First-principles data

amorphous InGaZnO_x (In/Ga/Zn molar ratio 1/2/1), Ga atom (neighbours O at 1.79, 1.80, 1.88 and 1.90 Å; nearest metal Ga at 3.12 Å; 2.42 Å from the defect) at interstitial H (charge +1; as a hydroxyl; nearest metals Ga at 2.4 Å, Ga at 2.5 Å, Zn at 2.9 Å, In at 3.1 Å and Ga at 3.2 Å) / r2SCAN meta-GGA (remark: such values missed their lab check; a learned potential made the glass) / ⁷¹Ga quadrupolar coupling constant C_Q 14.6 MHz / EFG asymmetry parameter η 0.84
substrate-free Hf0.5Zr0.5O2 film 6 cation layers thick, cut parallel to the (001) plane of the tetragonal P42/nmc crystal, indexed using lattice parameters 3.6, 3.6 and 5.2 Å, alternating planes of hafnium and zirconium, uptake of 1 HF per 26 Å² cell on each face / r2SCAN+rVV10 (remark: not checked against measurements; the film left that phase as it relaxed, and what it became depends on the search; sensitive to the arrangement of H) / mean bond length of fluorine with 2 cation neighbours on the face of higher vacuum level E_vac 2.12 Å / mean QTAIM charge of F coordinated by 2 cations at the surface with the higher vacuum level -0.76 e / mean bond length of oxygen with 2 cation neighbours on the face of higher vacuum level E_vac 1.98 Å / mean QTAIM charge of O coordinated by 2 cations at the surface with the higher vacuum level -1.22 e / mean bond length of oxygen with 3 cation neighbours on the face of higher vacuum level E_vac 2.09 Å / mean QTAIM charge of O coordinated by 3 cations at the surface with the higher vacuum level -1.32 e
β-Ga2O3 [C2/m], potassium at the gallium position, charge +2, spin 2, on the Ga site with 4 O at a mean 1.84 Å, about C1 symmetry, nucleus: O with 3 Ga at 1.86 to 2.01 Å, 5.29 Å from the atom with the most spin / r2SCAN on HSE06 geometries (remark: a lower, rearranged state exists; the ground state is unsure) / quadrupolar coupling constant χ of oxygen-17 2.88 MHz / N↑ − N↓ in the atom's Voronoi cell 0.367 electrons
adsorbate-free Ru(0001) surface, ordered monolayer of the thiol C6H5F9S (R-SH → RS* + ½ H2, R = 1H,1H,2H,2H-perfluorohexyl), molecules packed at 2.27 per nm², 1 to a cell / rev-vdW-DF2 (remark: this kind of calculation missed its lab check; such tilts were far too large) / angle between the chain axis and the surface normal 63 degrees